| Crystal | Symmetry | Method | Remark | Result |
|---|---|---|---|---|
| orthorhombic W-Mo-Ru-Ag compound WMoRu5Ag | Amm2 | PBEsol | - | lowest optical phonon at the zone centre (negative if imaginary) 105.6 cm⁻¹; electron-phonon coupling constant λ 0.389; electrons' mean free path at 300 K 5.086 nm |
| rhombohedral Li-Ni compound LiNi | R-3m | r2SCAN | doubtful: the average over energy may be far from the value at the Fermi level itself, and can even change the other way | density of states within about 0.2 eV of the Fermi level 0.812 states/eV per atom |